| crystal | space group | case | method | remark | result |
|---|---|---|---|---|---|
| Ca2La2Rh | P4/mmm, no. 123 | - | PBEsol+DMFT | - | largest lasting moment of a d shell in the paramagnet 0.033 μB; largest instantaneous moment of a d shell 1.127 μB; mass enhancement of the quasiparticles 1.005 |
| Sc2MnRu2Sn | P-3m1, no. 164 | - | HSE06 | - | bulk modulus 135 GPa |
| Na2ScSbTe4 | P2/m | - | r2SCAN | - | lowest optical phonon at the zone centre (negative if imaginary) 48.52 cm⁻¹; mean electronic relative permittivity 10.60; long-wavelength refractive index (mean over directions) 3.255 |
| KLiS | P63/mmc, no. 194 | - | HSE06 | - | volume 23 Å³/atom |
| V4N3 | I4/mmm | - | r2SCAN+D3(BJ)-ATM+SOC | - | density of states within about 0.2 eV of the Fermi level 0.560 states/eV per atom |
| Ti3C2N | I4/mmm, no. 139 | - | LDA | - | volume 9 Å³/atom |
| In3GaAs4 | R3m | - | LAK | doubtful: it includes the strain energy of another functional's geometry | formation energy -0.4 eV/atom |
| CsKHgF6 | P3m1, no. 156 | - | PBEsol | without LO-TO splitting | highest zone-center phonon frequency 444 cm-1 |
| Ag2ZnSiSe2S2 | C2, no. 5 | - | DSH | - | theoretical smallest direct gap 2.908 eV |
| Sr2PtO4 | Cmmm | - | PBEsol | - | mean electron effective mass 1.57 m_e |
| rock-salt ScP | Fm-3m | - | r2SCAN | - | density of states within about 0.2 eV of the Fermi level 0.104 states/eV per atom |
| Sc2TiGaC | P4/mmm, no. 123 | - | BEEF-vdW | without LO-TO splitting | highest zone-center phonon frequency 596 cm-1 |
| Rb5HBr3F | Cm, no. 8 | - | r2SCAN | - | theoretical band gap 3.7 eV |
| GeSi5C6 | C222, no. 21 | - | PET-OMAD-S (machine-learned potential) | - | elastic Debye temperature 1001 K |
| Hf2ZrN2 | R3m | - | HSE06 | doubtful: it includes the strain energy of another functional's geometry | formation energy -1.4 eV/atom |
| InAl2P2As | I-4m2, no. 119 | - | HSE06 | - | theoretical smallest direct gap 2.508 eV |
| alpha-Bi2SeO5 | Aem2, no. 39 | (001) plane strained biaxially by +1.5% | AK13 | - | theoretical smallest direct gap 3.981 eV |
| Sr2MnO2Cl2 | I4/mmm, no. 139 | uniaxial [001] strain of +1.6%, laterally clamped | PET-OMat-S (machine-learned potential) | - | energy relative to the unstrained cell 0.924 meV/atom; uniaxial stress, positive in tension 0.900 GPa |
| Ti4C2PS | P-6m2, no. 187 | - | r2SCAN | - | resistivity from phonons at 300 K (in the basal plane) 22.43 μΩ cm; resistivity from phonons at 300 K (along c) 36.95 μΩ cm; electron-phonon coupling constant λ 0.309; electrons' mean free path at 300 K 6.669 nm |
| ordered In0.4Al0.6As | I-4m2, no. 119 | lattice parameters set to Ga2Al3As5 values | HSE06 | - | theoretical band gap 1.7 eV |
| Sn3PtS6Se2 | P3m1 | - | rVV10 | - | elastic constant C44 9.55 GPa; Poisson's ratio (Hill average) 0.272 |
| BaSrAuP | F-43m, no. 216 | - | PBEsol | - | mean electron effective mass 0.13 m_e |
| brownmillerite-type Sr2In2O5 | - | -0.8% uniaxial strain parallel to [100] | PBEsol | doubtful | static dielectric constant 14 |
| CuZnHgBO4 | I-4, no. 82 | - | MACE-MPA-0 (machine-learned potential) | without LO-TO splitting | highest zone-center phonon frequency 799 cm-1 |
| HfIn2Sn | I-4m2 | - | PET-OMat-S (machine-learned potential) | without LO-TO splitting | highest zone-center phonon frequency 137 cm-1 |
| 1T-ZrTe2 | P-3m1 | - | r2SCAN+D3(BJ) | - | density of states within about 0.4 eV of the Fermi level 0.244 states/eV per atom |
| InGa2AlSb2As2 | Cm, no. 8 | -2% uniaxial strain parallel to [001] | SevenNet-0 (machine-learned potential) | - | lowest optical phonon at the zone centre (negative if imaginary) 51.10 cm⁻¹ |
| ordered Sn0.5Ge0.5 | Pmna, no. 53 | uniaxial [010] strain of +2%, laterally clamped | MS-B86bl | - | density of states within about 0.2 eV of the Fermi level 0.094 states/eV per atom |
| Sb3PS2Se4 | Cm, no. 8 | - | HSE06+D3(BJ) | - | formation energy -0.2 eV/atom |
| Ag2HgGeS2Te2 | C2 | -3% uniaxial strain along [010] | MACE-MPA-0 (machine-learned potential) | - | energy relative to the unstrained cell 1.367 meV/atom; uniaxial stress, positive in tension -0.507 GPa |
| TiIr | Cmcm, no. 63 | - | MACE-MPA-0 (machine-learned potential) | - | shear modulus (Hill average) 81.57 GPa; Young's modulus (Hill average) 218.9 GPa; energy relative to the Cmmm structure -5.09 meV/atom; Poisson's ratio (Hill average) 0.342; longitudinal speed of sound in a polycrystal 5.046 km/s; transverse speed of sound in a polycrystal 2.473 km/s |
| Ti2Sn | Cmmm, no. 65 | - | SG4 | - | formation energy -0.4 eV/atom |